With MACE-MPA-0 (machine-learned potential), we obtain for Al5PBi2Sb2 [R3m] a single-crystal elastic constant C44 of 18.99 GPa, a ν (Hill average) of 0.331, a longitudinal wave velocity of the polycrystalline aggregate of 4.150 km s⁻¹, an aggregate shear-wave velocity VS of 2.084 km s⁻¹ and a θD from the mean sound velocity of 226.5 K.
With HISS, we obtain for LiFeBr4 [I-4] (on the lattice of LiFeCl4) (remark: doubtful: it relaxed to a cell whose proportions differ from the given one's by over 8%) a net spin moment of 0.8 μB per atom.
Calculations on Ca2ZnTe3 [P6322] with HSE12 yield an electron effective mass m* of 0.06 mₑ.
With SevenNet-0 (machine-learned potential), we obtain for VIrMn [P63/mmc] a lowest optical-branch frequency at the BZ center (negative for an imaginary mode) of -79.31 cm^-1.
Calculations on Ca5As7P [Cm] with PBEsol yield an E_f of -0.8 eV atom⁻¹.
With HSE06, we obtain for Cd4SbAsCl2 [I-4] (remark: without LO-TO splitting) a highest optical phonon frequency at Γ of 232 cm^-1.
With HSE06, we obtain for Sn3Ge2C [I-4m2] an average volume per atom of 24 Å^3/atom.
With PET-OMAD-S (machine-learned potential), we obtain for LiGaTe2 [I4/mcm] an average volume per atom of 25 Å^3/atom.